First-principles data

Task: estimate the r2SCAN+rVV10 result for a shorted parallel-plate capacitor made of (0001)-oriented WZ Al0.67Sc0.33N and (111)-oriented, zirconium-terminated ZrN electrodes (8 cation planes thick, ordered alloy with zigzag chains of the rarer cation, rock-salt ZrN strained to fit the film, abrupt single-domain model, at the interface that the polarization points away from) (remark: not checked against measurements).
Answer: areal density of Al(film)–Zr(electrode) contacts 21.7 per nm², min. contact length (film Al to electrode Zr) 3.26 Å and average Al(film)–Zr(electrode) bond length 3.28 Å